DFT results

RPBE//r²SCAN+rVV10 predicts that the removal of one surface atom as TiH(g) on TiN(100) slab, initially bare, with H surface coverage of 22.4 atoms per square nanometre (0.71 nm² cell) (remark: not checked against measurements; a rebuilt layer, which a real surface needn't reach; an upper bound) has an energy required for removal at the least strongly held site found, any ligands being taken from the surface of 6.52 eV.
r²SCAN with semicore states predicts that an O atom (bonded to 1 Ga and 3 Zn at 1.90 to 2.13 Å) in amorphous In-Ga-Zn-O (In:Ga:Zn = 2:1:2) (defect-free, quenched sample 3) (remark: such values missed their lab check; a learned potential made the glass) has a ¹⁷O quadrupolar coupling constant C_Q of 1.90 MHz.